Simulation summary

- FeB-type hafnium monosilicide: DFT-PBEsol elastic Debye temperature 405.7 K
- rhombohedral lithium scandium bismuth oxide LiSc2BiO6 in R3, no. 146, R3 order with 12% unlike pairs: MACE-MPA-0 (machine-learned potential) elastic Debye temperature 386.3 K
- tetragonal calcium tin sulfide CaSnS2 in P4/nmm, no. 129, started as Pmn21: DFT-PBEsol elastic Debye temperature 329.2 K
- CoCuAl in I4mm: DFT-PBEsol elastic Debye temperature 493.1 K
- tetragonal Pd-Cu-Sn compound Pd2CuSn in P4/mmm, no. 123: HSEsol elastic Debye temperature 307.2 K
- orthorhombic ytterbium dichloride in Pnnm, no. 58, on the lattice of YbBr2: DFT (r2SCAN) elastic Debye temperature 183.0 K
- Cu4InSn2Sb in Pmm2: DFT (r2SCAN) elastic Debye temperature 250.2 K
- rhombohedral lanthanum gallium telluride La2GaTe in R-3m, no. 166: DFT (r2SCAN) elastic Debye temperature 199.7 K
- hexagonal hafnium platinum germanide HfPtGe in P63mc, no. 186: PET-MAD-S 1.6 (machine-learned potential) elastic Debye temperature 251.2 K
- orthorhombic calcium yttrium telluride Ca3YTe4 in Cmmm, no. 65: DFT (r2SCAN) elastic Debye temperature 256.8 K
- hexagonal Sc-Ag-Ni-Ga compound ScAgNiGa in P-6m2, no. 187: PET-OMat-S (machine-learned potential) elastic Debye temperature 316.1 K
- orthorhombic gallium antimonate in Pnc2, no. 30: DFT-PBEsol elastic Debye temperature 572.9 K
- orthorhombic hafnium nickel carbide Hf3NiC in Cmcm, no. 63: DFT-PBEsol elastic Debye temperature 348.3 K
- Nb2Ga in I4/mmm: DFT (r2SCAN) elastic Debye temperature 367.7 K
- tetragonal zirconium platinum phosphide Zr3Pt4P4 in I-42m, no. 121: DFT-PBEsol elastic Debye temperature 258.0 K
- tetragonal magnesium sodium tin selenide MgNa2SnSe4 in I-4, no. 82: DFT (r2SCAN) elastic Debye temperature 155.4 K
- Ti3Mo5 in Pbam: PET-MAD-S 1.6 (machine-learned potential) elastic Debye temperature 371.4 K
- orthorhombic Zr-Cr-Rh compound ZrCrRh2 in Pmmm, no. 47: PET-OMat-S (machine-learned potential) elastic Debye temperature 352.4 K
- tetragonal V-Al compound V2Al in I4/mmm, no. 139: HSEsol elastic Debye temperature 632.9 K
- monoclinic lanthanum indium germanide La3In4Ge2 in C2/m, no. 12: DFT (r2SCAN) elastic Debye temperature 254.3 K
- Ag2Cu7 in Immm: DFT (r2SCAN) elastic Debye temperature 276.6 K
- Al5As4Sb in Imm2: PET-MAD-S 1.6 (machine-learned potential) elastic Debye temperature 356.3 K
- rhombohedral lanthanum chromium hydride LaCrH6 in R-3m, no. 166: DFT-PBEsol (remark: not the ground state) elastic Debye temperature 453.9 K
- monoclinic lithium uranium selenide Li2USe3 in C2/m, no. 12: DFT-PBEsol elastic Debye temperature 222.5 K